{"formula": "MnFe2Co3 intermetallic", "sg": "P4/mmm", "case": "under biaxial strain of -2.4% in the (110) plane", "xc": "r²SCAN+rVV10", "average volume per atom [A^3/atom]": 11.0}
{"formula": "PdCaF6", "sg": "R-3", "xc": "GW (G0W0@r²SCAN)", "calculated band gap [eV]": 6.12}
{"formula": "Cd3ZnTe4", "sg": "P3m1", "xc": "HISS", "elastic constant C13 [GPa]": 28.21, "elastic constant C33 [GPa]": 83.59, "elastic constant C44 [GPa]": 14.65, "VRH Poisson's ratio": 0.327, "aggregate compressional wave velocity V_P [km s⁻¹]": 3.433, "polycrystalline transverse sound velocity [km s⁻¹]": 1.741}
{"formula": "Li2PdAl intermetallic", "sg": "F-43m", "xc": "r2SCAN meta-GGA", "electronic DOS in a window of about ±0.2 eV centered on the Fermi energy [states/eV per atom]": 0.352, "⟨v_F⟩ [10⁵ m/s]": 8.917}
{"formula": "Mo4Pd intermetallic", "sg": "Fmmm", "xc": "HSE03", "electronic DOS in a window of about ±0.2 eV centered on the Fermi energy [states/eV per atom]": 0.609}
{"formula": "Mg3RuNi2In3 intermetallic", "sg": "P-62m", "xc": "r2SCAN meta-GGA", "average volume per atom [A^3/atom]": 17.1}
{"formula": "Sc2Rh2Zn", "sg": "Immm", "xc": "r2SCAN meta-GGA", "ΔH_f [eV atom⁻¹]": -0.83}
{"formula": "Rh", "sg": "Fm-3m", "measured": "bulk modulus = 270.4 GPa (measurement temperature between 1 and 300 K)", "xc": "r2SCAN meta-GGA", "bulk modulus B_0 [GPa]": 283}
{"formula": "cadmium mercury zinc sulfide Cd2Hg2ZnS5", "sg": "R3m", "case": "under biaxial strain of -1.5% in the (0001) plane", "xc": "Stillinger-Weber (force field)", "average volume per atom [A^3/atom]": 23.4}
{"formula": "Rb2SrCd2O4", "sg": "C2/m", "xc": "DSH", "calculated band gap [eV]": 4.05}
{"formula": "RbAuClF2", "sg": "C2/m", "xc": "r2SCAN meta-GGA", "average volume per atom [A^3/atom]": 24.1}
{"formula": "MgLaPt", "sg": "P4/nmm", "xc": "GGA-PBEsol", "bulk modulus B_0 [GPa]": 78}
{"formula": "Hf2TiRh9 intermetallic", "sg": "P-3m1", "xc": "HSE06 hybrid DFT", "average volume per atom [A^3/atom]": 14.5}
{"formula": "AlPd2Cu", "sg": "Fm-3m", "xc": "MACE-MPA-0 (machine-learned potential)", "minimum optical phonon frequency ω_min at the Γ point (imaginary modes negative) [cm-1]": 132.1}
{"formula": "cesium rubidium lead chloride CsRbPb2Cl6", "sg": "Pmn2_1", "xc": "r2SCAN meta-GGA", "remark": "without LO-TO splitting", "highest-frequency Γ mode without LO–TO splitting [cm-1]": 225}
{"formula": "CsNbF3", "sg": "Pm-3m", "xc": "GAM", "remark": "doubtful: the cells may be in different spin or electronic states, so their differences needn't come from the stated change", "ω_max(Γ) of the simulation cell [cm-1]": 356.4}